Calculated properties

compound, symmetry, system, method, remark, "lowest resonant phonon-scattering frequency (sharp or broad, from the scattering phase shifts) [THz]"
4H-CSi, No. 186, "Fe-on-Si substitution, 4H polytype, hexagonal silicon site, q = +2, 2 unpaired spins", HSE06 (partly with r2SCAN force constants) + T-matrix, "not checked against measurements; the defect's scattering is probably a little low; a charged defect's resonance can depend on the cell's size; leaves out scattering by the defect's spin or reorientation; from a small supercell, whose images affect the defect strongly", 6.6
GaN, -, "vacant Ga lattice site, charge state -3", HSE06 (partly with r2SCAN force constants) + T-matrix, not checked against measurements; the defect's scattering is probably a little low; a charged defect's resonance can depend on the cell's size; a lower structure may have been missed; this charge state may not be the stable one, 4.2
monoclinic HfO2, -, "vacant O lattice site, 3-fold coordinated O site, charge state 0", r2SCAN + T-matrix, not checked against measurements; the host's anharmonic force constants fit less well than usual; a lower structure may have been missed; this charge state may not be the stable one, 3.0
zinc-blende BP, -, "F-on-P substitution, defect charge +1, 1 unpaired spin, with off-site relaxation of F", HSE06 (partly with r2SCAN force constants) + T-matrix, "not checked against measurements; leaves out scattering by the defect's spin or reorientation; from a small supercell, whose images affect the defect strongly", 4.1
diamond-cubic Ge, Fd-3m, "Br on Ge's site, charge +1", r2SCAN + T-matrix, "not checked against measurements; rough, as its electronic state depends on the k-points; rough, as an atom is too loosely held to be harmonic", 1.3
cubic BN, -, "Fe-on-B substitution, charge state -1, 4 unpaired electrons", r2SCAN + T-matrix, not checked against measurements; the defect's scattering is probably a little low; a charged defect's resonance can depend on the cell's size; leaves out scattering by the defect's spin or reorientation, 5.9
OZn, -, "interstitial Fe, charge state +3, 5 unpaired electrons", r2SCAN + T-matrix, not checked against measurements; the defect's scattering is probably a little low; a charged defect's resonance can depend on the cell's size; leaves out scattering by the defect's spin or reorientation, 1.6
Si, -, "interstitial Mo, charge-neutral", HSE06 (partly with r2SCAN force constants) + T-matrix, "not checked against measurements; from a small supercell, whose images affect the defect strongly", 6.5